Within AM05+SOC, B2 PtTi (No. 221) (under an applied pressure of 9 GPa) is found to have a density of states within about 0.2 eV of the Fermi energy of 1.320 states/eV per atom and an average electron speed at the Fermi level of 3.924 10⁵ m/s.
Within PBE, Cu2PtMn3Sb3 (No. 156) is found to have a density of states within about 0.2 eV of the Fermi energy of 0.392 states/eV per atom, a spin polarisation of the electronic states near the Fermi level of -11.38 % and a largest atomic spin magnetic moment of 3.871 μB.
CoSc2SiAs4 (No. 187) was studied in PBEsol, where its density of states within about 0.2 eV of the Fermi energy equals 0.942 states/eV per atom, its spin polarisation of the electronic states near the Fermi level equals -30.89 % and its largest atomic spin magnetic moment equals 1.457 μB.
RuNiGe4 (R-3m) was studied in PBEsol, where its density of states within about 0.2 eV of the Fermi energy equals 0.489 states/eV per atom.
Within PW91, Cd2SnSe2Te (No. 156) (under an applied pressure of 1.5 GPa) is found to have a density of states within about 0.2 eV of the Fermi energy of 0.145 states/eV per atom.
Co5Ru3 (No. 25) ((010) plane strained biaxially by +3%, remaining dimensions unchanged) was studied in PBE, where its density of states within about 0.2 eV of the Fermi energy equals 1.628 states/eV per atom.
MoZrN2 (No. 164) was studied in PBE, where its density of states within about 0.2 eV of the Fermi energy equals 0.336 states/eV per atom and its average electron speed at the Fermi level equals 3.498 10⁵ m/s.
PtSi (No. 62) (under an applied pressure of 12 GPa) was studied in PBEsol, where its density of states within about 0.2 eV of the Fermi energy equals 0.222 states/eV per atom.